Within r2SCAN meta-GGA, tetragonal Ca$_{5}$Pt$_{2}$Sn in No. 140 (with the lattice vectors of Sr$_{5}$Pt$_{2}$Sn) is found to have a density of electronic states g(E) within roughly 0.4 eV on either side of the Fermi level of 0.487 states/eV per atom, a G$_{VRH}$ of 12.92 GPa, an E$_{Hill}$ of 31.34 GPa, a stiffness matrix element C11 of 34.51 GPa, a stiffness matrix element C12 of 16.90 GPa and a stiffness matrix element C13 of 7.81 GPa.

tetragonal Mn$_{2}$CoGe in No. 123 (+3% biaxial strain in (001), no Poisson relaxation) was studied in DFT-LDA, where its density of electronic states g(E) within roughly 0.2 eV on either side of the Fermi level equals 0.976 states/eV per atom, its mean Fermi velocity ⟨v$_{F}$⟩ equals 1.803 10⁵ m/s, its near-E$_{F}$ spin polarization equals -10.08 % and its largest local magnetic moment (spin contribution) equals 2.755 Bohr magnetons.

wurtzite silicon carbide (from an initial WZ structure) was studied in HSE06 hybrid DFT, where its calculated band gap equals 3.16 eV. When it is measured, the band gap is 3.3 eV (2H).

rhombohedral Pb$_{4}$SnSe$_{3}$Te$_{2}$ in No. 160 (biaxially strained by -1.5% in the (11$\bar{2}$0) plane) was studied in r2SCAN meta-GGA, where its volume equals 30.5 Å³ per atom.

orthorhombic Hf$_{3}$NbCN$_{3}$ in No. 38 (biaxially strained by -1% in the (001) plane) was studied in r2SCAN meta-GGA, where its volume equals 11.4 Å³ per atom.

hexagonal Ti$_{3}$Rh$_{2}$In$_{3}$ in No. 189 was studied in r2SCAN meta-GGA, where its unit-cell parameter a equals 7.293 Å, its lattice parameter c equals 3.064 Å, its crystallographic density D$_{x}$ equals 8.163 g/cm³ and its average nearest-neighbor distance equals 2.738 Å.

monoclinic Ge$_{2}$H$_{12}$B$_{2}$N$_{2}$ in No. 14 was studied in DFT-LDA (remark: doubtful), where its orientationally averaged effective hole mass (harmonic average) equals 1.984 m_e.

orthorhombic Ir$_{2}$Rh$_{4}$Al$_{3}$Cd$_{3}$ in No. 47 (with the lattice vectors of Ir$_{2}$Rh$_{4}$Al$_{3}$Ga$_{3}$) was studied in HSE06 hybrid DFT, where its calculated band gap equals 0.00 eV.